Computed values

crystal & space group & case & theory & remark & result \\
\hline
non-crystalline In-Ga oxide of metal composition In:Ga = 1:1 & - & O atom (bonded to 1 In and 2 Ga; 3.95 Å from the defect) at interstitial H (charge -1; as a hydroxyl; nearest metals In at 2.4 Å, Ga at 2.4 Å, Ga at 2.5 Å, Ga at 2.8 Å and Ga at 3.1 Å) & DFT-r2SCAN & such values missed their lab check; a learned potential made the glass; it may ionize in a larger cell; metals trap two of the electrons, and in HSE06 such forms are almost never as stable as charge +1 & nuclear quadrupole coupling constant C_Q of ¹⁷O -4.35 MHz; ηQ 0.89 \\
(110) face of bare molybdenum & - & ordered monolayer of the carboxylic acid C12H25NO2 (R-COOH → RCOO* + ½ H2, R = 11-aminoundecyl), surface density 4.09 molecules per nm², 2 in each cell & r2SCAN+rVV10 on rev-vdW-DF2 geometries & this kind of calculation missed its lab check; such changes were mostly too negative; a carboxylate has bent over, and binds through its carbon too & overlayer-induced change in work function ΔW -1.84 eV \\
Ge(111) surface with each topmost Ge atom bonded to one H atom & - & etch step (*Ge)SiI3 + H(g) → *Ge• + SiHI3(g) (H• breaking the last Si-Ge back bond, from the Si side), 1.25 nm² supercell & r2SCAN+rVV10 & this method missed its lab check on barriers; a lower path may exist; any barrier to the etchant's arrival is left out; for an etchant aimed at that atom, though a free one may go elsewhere; semilocal DFT tends to lower or remove radicals' barriers & barrier height relative to the separated reactants -0.79 eV; ΔE‡_rev (adsorbed products → TS) 0.56 eV; effective activation energy Ea,eff (largest rise from any state to any subsequent state, desorption included) 0.42 eV \\
solid Cr(C11H14)(CO)3 (C11H14 has SMILES CC1Cc2ccccc2C1C) & - & molecular crystal, P212121, Z = 4 (primitive cell) & r2SCAN-D4//rev-vdW-DF2 & the same calculation in rev-vdW-DF2 missed its lab check on differences between like compounds & sublimation energy excluding zero-point and thermal contributions 106.9 kJ/mol; molar enthalpy of sublimation at T = 298 K 101.1 kJ/mol; change in D4 dispersion energy on sublimation (static, gas minus crystal) 59.0 kJ/mol \\
ScAl7N8 & Cm & Pd on Al's site, an ordered alloy, on the 2a site with 4 N neighbours at a mean 1.91 Å & G0W0 from r2SCAN + r2SCAN relaxation energies & less sure for a partly filled d or f shell; the host's gap may be too narrow; not converged with the cell's size; not checked against measurements & transition level ε(+1/+2) measured from the VBM 0.88 eV; transition level ε(0/+1) measured from the VBM 1.71 eV \\
Hf1 O4 Zr1 & #7 & Ag-on-Hf substitution, polar orthorhombic phase, Hf and Zr in alternate (001) planes, charge +1, spin 1, about C1 symmetry, nucleus: O with 1 Ag at 2.06 Å, 1 Hf at 2.20 Å and 2 Zr at 2.20 to 2.34 Å, 2.52 Å from the atom with the most spin & PBEsol on HSE06 geometries & a lower, rearranged state exists & isotropic ¹⁷O hyperfine constant A_iso -7.67 MHz; ¹⁷O anisotropic hfi parameter (A∥ − a)/2 -5.37 MHz; ¹⁷O quadrupole coupling constant -5.15 MHz; atomic spin population (Voronoi partitioning) 0.090 electrons \\
SiO₂(101) (α-cristobalite, single SiOH: 4.9 nm⁻²) & - & Ga atom (in C4H11GaN2; bonded to 2 N, and to 2 O of the surface) of the adsorbed product of the step O-Ga(NMe2)2* + H → O-Ga(NMe2)(NMeCH2)* + H2 (earlier: Ga(NMe2)3 monomer binds at O-H and loses NMe2 as HNMe2), surface coverage 0.61 nm⁻² & r2SCAN on r2SCAN+rVV10 geometries & the product may have lower forms & ground-state Bader charge of Ga 1.79 e; q_Bader(Ga) with the core hole (hole charge included) 2.14 e; Bader electron gain ΔN of the adsorbate in response to core ionization (overestimates the transferred charge) 0.26 \\
A-type La₂O₃ & - & complex formed by a missing O atom and a F-on-O substitution, charge -1, spin 1, on the O site with 6 La at a mean 2.73 Å and the O site with 4 La at a mean 2.39 Å, about Cs symmetry, nucleus: La with 7 O at 2.36 to 2.78 Å, 5.37 Å from the atom with the most spin, mean of 2 alike & DFT-HSE06 & - & atomic spin population (Voronoi partitioning) 0.021 electrons; l = 1 component of the spin population in the atom's PAW sphere 0.001 electrons; Nd↑ − Nd↓ in the atom's PAW sphere 0.008 electrons; f-electron spin density integrated over the atomic PAW sphere 0.003 electrons \\